Simulation summary

1. Rh2ZrSc (P4/mmm), Hf_Sc, 1 in every 8 substituted: HSE substitutional energy 0.50 eV
2. orthorhombic CuSrO2, Gd_Sr, 1 in every 8 substituted: GGA-PBEsol substitutional energy -1.46 eV
3. AlTi3 (Pm-3n), Ga_Al, 1 in every 8 substituted: GGA-PBEsol substitutional energy -0.51 eV
4. hcp Co (P63/mmc), Al substituting for Co, 1 in 36: r²SCAN substitutional energy -0.50 eV
5. Pb2NaO6I (P21/c), P_O (site 1 of 3), 1 in every 24 substituted: HSE substitutional energy 4.76 eV
6. ZnRu3Mn3P4 (P-6m2), Se_P (9-fold site), 1 in every 12 substituted: r²SCAN substitutional energy 2.22 eV
7. AlB2-type TiB2, Br_B, 1 in every 16 substituted: r²SCAN substitutional energy 10.39 eV
8. CsCl-type RuSi, Na_Si, 1 in every 16 substituted: optB88-vdW (remark: doubtful: it includes the strain energy of another functional's geometry) substitutional energy 1.33 eV
9. V2Nb2C3 (R3m), B_C (site 1 of 3), 1 in every 12 substituted: MACE-MPA-0 (machine-learned potential) substitutional energy 0.18 eV
10. Nb2MoRu (Fm-3m), Fe substituting for Mo, 1 in 8: GGA-PBEsol substitutional energy 0.44 eV
11. GaCsS3 (P21/c), In_Ga, 1 in every 8 substituted: HSE (remark: doubtful: it includes the strain energy of another functional's geometry) substitutional energy 0.62 eV
12. Sc4Rh7Ge6 (Im-3m), Al substituting for Ge, 1 in 12: GGA-PBEsol substitutional energy 0.31 eV
13. GaIn5P2Sb4 (Pmm2), Sn_In (site 4 of 5), 1 in every 10 substituted: rMS-RPBEl (remark: doubtful: it includes the strain energy of another functional's geometry) substitutional energy 0.58 eV
14. UBaO4 (Pbcm), Pb_Ba, 1 in every 4 substituted: AM05 (remark: doubtful: it includes the strain energy of another functional's geometry) substitutional energy 4.36 eV
15. MnGa2S3Te (P1), Zn substituting for Ga (site 1 of 2), 1 in 10: r²SCAN substitutional energy 0.80 eV
16. B2 NiMn (Pm-3m), Zn substituting for Ni, 1 in 16: r²SCAN substitutional energy 0.43 eV
17. In6NP5 (Pmm2), Ge_In (site 4 of 4), 1 in every 12 substituted: DFT-LDA (remark: doubtful: it includes the strain energy of another functional's geometry) substitutional energy 0.59 eV
18. beta-Al9Mn3Si, Ag_Mn, 1 in every 6 substituted: GGA-PBEsol (remark: doubtful) substitutional energy 1.74 eV
19. ordered Ga0.5Al0.5BAs2 (Amm2), Pb_Ga, 1 in every 4 substituted: GGA-PBEsol substitutional energy 2.42 eV
20. W2N3 (Cm), Mn substituting for W (site 1 of 3), 1 in 12: PET-OMat-S (machine-learned potential) substitutional energy 0.99 eV
21. FeZrBa2O6 (Fm-3m), Sr_Ba, 1 in every 6 substituted: r²SCAN (remark: doubtful: it includes the strain energy of another functional's geometry) substitutional energy 0.01 eV
22. Zn2MgSSe2 (Imm2), Cl_Se (next to 4 Zn), 1 in every 10 substituted: GGA-PBEsol substitutional energy 1.21 eV
23. Zn2HgO3 (Fdd2), Cd_Zn (site 1 of 3), 1 in every 8 substituted: optPBE-vdW (remark: doubtful: it includes the strain energy of another functional's geometry) substitutional energy 0.77 eV
24. AlGaInAs3 (P3m1), Se_As (next to 1 Al and 3 Ga), 1 in every 12 substituted: revTPSS substitutional energy 0.20 eV
25. Ga2In5P4As3 (Cm), S_P (site 3 of 4), 1 in every 12 substituted: HSE (remark: doubtful) substitutional energy 0.29 eV
26. permingeatite (Cu3SbSe4), Bi_Cu (site 2 of 2), 1 in every 24 substituted: SevenNet-0 (machine-learned potential) substitutional energy 0.30 eV
27. Al3Cu3Ni2 (P-62m), Zn_Al, 1 in every 9 substituted: SevenNet-0 (machine-learned potential) substitutional energy 0.80 eV
28. MoWSi3C5 (R3m), B_C (next to 1 Mo and 3 Si), 1 in every 20 substituted: r²SCAN substitutional energy 1.13 eV
29. Ag5Cu2 (R-3m), In substituting for Ag (site 1 of 3), 1 in 20: GGA-PBEsol (remark: doubtful) substitutional energy -0.32 eV
30. InAu (P63/mmc), Pb_In, 1 in every 16 substituted: GAM (remark: doubtful: it includes the strain energy of another functional's geometry) substitutional energy 0.20 eV
31. Mo2Si (I4/mcm), Nb_Mo, 1 in every 16 substituted: HSE substitutional energy -0.62 eV
32. Ti4NbGa3 (I4/mmm), Ge substituting for Ga (14-fold site), 1 in 12: r²SCAN substitutional energy 0.11 eV